Simulation summary

Crystal & Space group & Functional & E$_{form}$ [eV atom⁻¹] \\
\hline
orthorhombic YIn$_{2}$N$_{3}$ & Immm & GGA-PBE & -0.36 \\